bare Ru(10-10) surface, reaction SiMe3(NMe2) → SiMe3* + NMe2* (SiMe3(NMe2) = (dimethylamino)trimethylsilane), 0.92 nm² cell | RPBE//r²SCAN+rVV10 (remark: r2SCAN+rVV10 missed its lab check on barriers; its electronic state is in doubt; r2SCAN+rVV10's magnetism here may be an artefact) | ΔE‡ (from the adsorbed state) 1.44 eV | TS energy relative to separated reactants 1.60 eV
hydroxylated (101) surface of α-cristobalite SiO2, 4.9 OH nm⁻², all single silanols, reaction O-Ru(EtCp)* + H2 → O-RuH* + EtCpH (co-reactant's ligand exchange; following O-H* + Ru(EtCp)(dmpd) → O-Ru(EtCp)* + Hdmpd; the grafted Ru is bonded to one O and one OH of the surface; dmpd = 2,4-dimethylpentadienyl), 1.63 nm² cell | ωB97M-V//r²SCAN+rVV10 (remark: r2SCAN+rVV10 missed its lab check on barriers; a higher saddle may lie on the way; a lower path may exist; a spin crossing wasn't calculated; the products lie above the transition state; the reference surface relaxed to a lower form; the saddle covers only part of the step) | transition-state energy relative to the adsorbed state 0.46 eV | transition state energy with respect to the isolated reactants 0.04 eV | ΔE‡_overall, largest rise from any state to a subsequent one, desorption step included 3.44 eV
H-terminated Si(001)-(2×1), reaction H* + H* → H2(g) (recombinative desorption) at the two atoms of one dimer (Si-H and C-H), 2.36 nm² cell | HSE06-D3(BJ)//r²SCAN+rVV10 (remark: r2SCAN+rVV10 missed its lab check on barriers) | activation energy 3.05 eV | Ea,rev (from adsorbed products) 0.72 eV
Si(110) with a monolayer of H (one on each outermost Si atom), etch step (*Si)(*SiH)2SiF + HF(g) + NH3(g) → (*Si)(*SiH)SiF2 + *SiH2 + NH3(g) (HF breaking the Si-Si chain bond, with NH3 as the proton's relay), 1.25 nm² cell | HSE06-D3(BJ)//r²SCAN+rVV10 (remark: r2SCAN+rVV10 missed its lab check on barriers) | intrinsic activation barrier (referenced to the adsorbed reactants) 1.50 eV | barrier height relative to the separated reactants 0.56 eV | Ea,rev (from adsorbed products) 1.07 eV
otherwise H-covered Ge(001)-2×1, strained by +1.5% in its plane, reaction Cl* + H* → HCl(g) (recombinative desorption; both atoms leave one Ge atom) with both atoms from the first of two neighbouring top atoms that aren't dimerised (GeH-Cl and GeH-H), 2.64 nm² cell | ωB97M-V//r²SCAN+rVV10 with a CCSD(T) cluster correction (remark: r2SCAN+rVV10 missed its lab check on barriers) | activation energy 2.19 eV | Ea,rev (from adsorbed products) 0.74 eV
hydroxylated β-Ga2O3(010) with 5.8 terminal and 5.8 bridging OH/nm², reaction O-H* + InCp → O-In* + CpH (first ligand exchange), 1.37 nm² cell | RPBE//r²SCAN+rVV10 (remark: r2SCAN+rVV10 missed its lab check on barriers) | transition-state energy relative to the adsorbed state 0.80 eV | transition state energy with respect to the isolated reactants 1.02 eV | Ea,rev (from adsorbed products) 1.22 eV | ΔE‡_overall, largest rise from any state to a subsequent one, desorption step included 1.02 eV
hydrogenated amorphous silicon nitride (SiN:H) with 20% H (modelled as Si44N62H26), reaction Si-H + H2S → Si-SH + H2 of one molecule with one Si-H bond, at the bond with the lowest transition state found | rev-vdW-DF2 on r²SCAN+rVV10 geometries (remark: barely checked against measurements; the glass is a bond-switching model; probably about 0.2 eV too low, to judge by coupled cluster on molecules) | activation energy relative to the molecule's lowest-energy state next to the bond 1.85 eV
Si0.5Ge0.5(100) surface with OH on the Si atom and H on the Ge atom of every dimer, on alternating sides of the dimer row, etch step (*Ge)(*GeH)(*Si)Si(OH) + HF(g) + H2O(g) → (*Ge)(*GeH)SiF(OH) + *SiH + H2O(g) (HF breaking the Si-Si back bond, with H2O as the proton's relay), at the Si that starts bonded to O at 1.66, Si at 2.36, Ge at 2.40 and Ge at 2.47 Å, whose 2.36 Å bond breaks, 1.22 nm² cell | r²SCAN+rVV10 (remark: this method missed its lab check on barriers; one random arrangement of the alloy; other bonds change too) | intrinsic activation barrier (referenced to the adsorbed reactants) 1.54 eV | barrier height relative to the separated reactants 0.20 eV | Ea,rev (from adsorbed products) 1.76 eV
bare α-Al2O3(0001), etch step CH3F(g) → CH3 (on 1 O) + F (on 1 Al) (CH3F breaking its C-F bond), 1.37 nm² cell | HSE06-D3(BJ)//r²SCAN+rVV10 (remark: not checked against measurements) | ΔE‡ relative to the adsorbed state 1.34 eV | TS energy relative to separated reactants 0.35 eV | energy barrier for the back reaction 2.23 eV
(0001) surface of β-Si3N4 with 6.0 NH2 nm⁻² and 6.0 NH nm⁻², etch step (*N)2SiF2 + NH3(g) → (*N)SiF2(NH2) + *NH (NH3 breaking the Si-N back bond; once the site has reacted with 1 HF; the site also has a dative bond to *NH2), 1.50 nm² cell | rev-vdW-DF2//r²SCAN+rVV10 (remark: r2SCAN+rVV10 missed its lab check on barriers) | ΔE‡ relative to the adsorbed state 1.45 eV | TS energy relative to separated reactants 1.04 eV
amorphous HfO2 with 6.7 OH per nm², reaction C5H7O2* + H* → Hacac at a full inhibitor layer of acetylacetone (enol) (bound by Hacac + OH* → C5H7O2* + H2O; 3.3 per nm²), 1.19 nm² cell | r²SCAN+rVV10 (remark: this method missed its lab check on layers' densities and losses; one patch of a glass that a learned potential made) | activation barrier 1.56 eV | reaction energy before product desorption 1.14 eV | reaction energy ΔE, products fully separated 2.77 eV | energy of desorption of the volatile product 1.63 eV
bare (100) face of TiN, reaction Mo(NtBu)2(NMe2)2 → Mo(NtBu)2(NMe2)* + NMe2* (Mo(NtBu)2(NMe2)2 = bis(tert-butylimido)bis(dimethylamido)molybdenum) at a full inhibitor layer of acetylacetone (enol) (bound by Hacac → C5H7O2* + ½ H2; 3.4 per nm²), 1.78 nm² cell | optB88-vdW//r²SCAN+rVV10 (remark: not checked against measurements; from a constrained structure, not a true saddle; its electronic state is in doubt) | ΔE‡ (from the adsorbed state) 4.30 eV
HfF4(100) with a single HfF4 unit added, ligand transfer F* + BCl3 → Cl* + BFCl2, which hands Cl to the added Hf atom (originally bonded to 6 F), 1.52 nm² cell | r²SCAN+rVV10 (remark: this method missed its lab check on barriers; a higher saddle may lie on the way) | ΔE‡ relative to the adsorbed state 0.58 eV | TS energy relative to separated reactants -0.38 eV | reverse activation barrier relative to the adsorbed products 0.30 eV | max_(i<j) (Ej − Ei) along the reaction path, including desorption 0.61 eV
bare W(110), reaction [C2H3O2]* + MoO2Cl2 → Cl* + [C2H3O2]MoO2Cl* at a full inhibitor layer of acetic acid (bound by AcOH → C2H3O2* + ½ H2; 7.4 per nm²), 1.48 nm² cell | optB88-vdW//r²SCAN+rVV10 (remark: not checked against measurements; an unconfirmed saddle; the adsorbed precursor is ionized, so this holds only at about one per cell) | ΔE‡ (from the adsorbed state) 2.15 eV